ωB97M(2)//PBE0-D3(BJ) gives the gas-phase reaction ZrCp(NH2)3 → ZrCp(NH2)2 + NH2 (remark: not checked against measurements) a bond dissociation enthalpy at 298 K of 398.7 kJ/mol.
r²SCAN-D4//PBE0-D3(BJ) predicts that the gas-phase reaction Ag(allyl) → Ag + allyl (remark: not checked against measurements) has a bond dissociation enthalpy at 298 K of 115.7 kJ/mol.
PBE0-D3(BJ) predicts that the gas-phase reaction CoCp(C2H4)(CO) → CoCp(CO) + C2H4 (remark: this method missed its lab check) has a bond dissociation enthalpy at 298 K of 91.0 kJ/mol and a reaction entropy at 298 K and 1 bar of 186 J/(mol K).
ωB97M(2)//PBE0-D3(BJ) gives the gas-phase reaction SiCl3(NC4H8) → SiCl3 + NC4H8 (NC4H8: pyrrolidino) (remark: not checked against measurements) a bond dissociation enthalpy at 298 K of 413.0 kJ/mol.
ωB97M(2)//PBE0-D3(BJ) predicts that the gas-phase reaction SnCl3(NHMe) → SnCl3 + NHMe (remark: not checked against measurements) has a bond dissociation enthalpy at 298 K of 279.0 kJ/mol.
CCSD(T)//PBE0-D3(BJ) gives the gas-phase reaction Te(CF3)2 → Te(CF3) + CF3 (remark: spin-orbit coupling is treated only roughly) a bond dissociation enthalpy at 298 K of 210.6 kJ/mol.
ωB97M-V//PBE0-D3(BJ) gives the gas-phase reaction NbCl4(SMe) → NbCl4 + SMe (remark: not checked against measurements) a bond dissociation enthalpy at 298 K of 183.4 kJ/mol, a G(products) − G(reactants) at 298 K and 1 bar of 131 kJ/mol, a G(products) − G(reactants) at 500 K and 1 bar of 96 kJ/mol and a G(products) − G(reactants) at 700 K and 1 bar of 62 kJ/mol.
r²SCAN-D4//PBE0-D3(BJ) gives the gas-phase reaction La(OMe)3 → La(OMe)2 + OMe (remark: not checked against measurements) a bond dissociation enthalpy at 298 K of 423.6 kJ/mol.
CCSD(T)//PBE0-D3(BJ) gives the gas-phase reaction GaCl2(NHEt) → GaCl2 + NHEt (remark: not checked against measurements) a bond dissociation enthalpy at 298 K of 346.9 kJ/mol.
PBE0-D3(BJ) gives the gas-phase reaction YBr → Y + Br (remark: not checked against measurements) a bond dissociation enthalpy at 298 K of 435.3 kJ/mol and a reaction entropy at 298 K and 1 bar of 98 J/(mol K).
PBE0-D3(BJ) gives the gas-phase reaction ZnCl(OMe) → ZnCl + OMe (remark: not checked against measurements) a bond dissociation enthalpy at 298 K of 316.1 kJ/mol and a reaction entropy at 298 K and 1 bar of 149 J/(mol K).
CCSD(T)//PBE0-D3(BJ) gives the gas-phase reaction RhCp(CO)(N2) → RhCp(N2) + CO (remark: not checked against measurements) a bond dissociation enthalpy at 298 K of 222.0 kJ/mol.
ωB97M-V//PBE0-D3(BJ) predicts that the gas-phase reaction BCl2(NMe2) → BCl2 + NMe2 (remark: not checked against measurements) has a bond dissociation enthalpy at 298 K of 528.7 kJ/mol, a G(products) − G(reactants) at 298 K and 1 bar of 470 kJ/mol, a G(products) − G(reactants) at 500 K and 1 bar of 431 kJ/mol and a G(products) − G(reactants) at 700 K and 1 bar of 392 kJ/mol.
ωB97M-V//PBE0-D3(BJ) predicts that the gas-phase reaction GeMe3Br → GeMe3 + Br has a bond dissociation enthalpy at 298 K of 367.9 kJ/mol, a G(products) − G(reactants) at 298 K and 1 bar of 327 kJ/mol, a G(products) − G(reactants) at 500 K and 1 bar of 299 kJ/mol and a G(products) − G(reactants) at 700 K and 1 bar of 272 kJ/mol.
r²SCAN-D4//PBE0-D3(BJ) gives the gas-phase reaction BMe2(StBu) → BMe2 + StBu (remark: not checked against measurements) a bond dissociation enthalpy at 298 K of 417.7 kJ/mol.
PBE0-D3(BJ) gives the gas-phase reaction Cu(hfac)(PF3) → Cu(hfac) + PF3 (hfac: hexafluoroacetylacetonato) (remark: this method missed its lab check) a bond dissociation enthalpy at 298 K of 142.7 kJ/mol and a reaction entropy at 298 K and 1 bar of 156 J/(mol K).
r²SCAN-D4//PBE0-D3(BJ) predicts that the gas-phase reaction Rh(acnac)3 → Rh(acnac)2 + acnac (acnac: 4-methylamino-3-penten-2-onato) (remark: not checked against measurements) has a bond dissociation enthalpy at 298 K of 288.2 kJ/mol.
ωB97M(2)//PBE0-D3(BJ) predicts that the gas-phase reaction Zr(OMe)4(SMe2) → Zr(OMe)4 + Me2S (remark: not checked against measurements) has a bond dissociation enthalpy at 298 K of 39.6 kJ/mol.
r²SCAN-D4//PBE0-D3(BJ) predicts that the gas-phase reaction InMe → In + Me (remark: not checked against measurements; spin-orbit coupling is treated only roughly) has a bond dissociation enthalpy at 298 K of 199.5 kJ/mol.
CCSD(T)//PBE0-D3(BJ) gives the gas-phase reaction La(SiH3)Cl2 → LaCl2 + SiH3 (remark: not checked against measurements) a bond dissociation enthalpy at 298 K of 230.9 kJ/mol.
ωB97M-V//PBE0-D3(BJ) gives the gas-phase reaction Mo(OMe)4 → Mo(OMe)3 + OMe (remark: not checked against measurements; a ground state's spin is unsure) a bond dissociation enthalpy at 298 K of 306.9 kJ/mol, a G(products) − G(reactants) at 298 K and 1 bar of 251 kJ/mol, a G(products) − G(reactants) at 500 K and 1 bar of 211 kJ/mol and a G(products) − G(reactants) at 700 K and 1 bar of 171 kJ/mol.
r²SCAN-D4//PBE0-D3(BJ) predicts that the gas-phase reaction GaCl3(OMe2) → GaCl3 + Me2O (remark: this method missed its lab check) has a bond dissociation enthalpy at 298 K of 100.6 kJ/mol.
PBE0-D3(BJ) gives the gas-phase reaction Ir(allyl)(cod) → Ir(allyl) + cod (cod: 1,5-cyclooctadiene) (remark: not checked against measurements) a bond dissociation enthalpy at 298 K of 390.6 kJ/mol and a reaction entropy at 298 K and 1 bar of 204 J/(mol K).
PBE0-D3(BJ) gives the gas-phase reaction P(SiMe3)3 → P(SiMe3)2 + SiMe3 a bond dissociation enthalpy at 298 K of 324.6 kJ/mol and a reaction entropy at 298 K and 1 bar of 212 J/(mol K).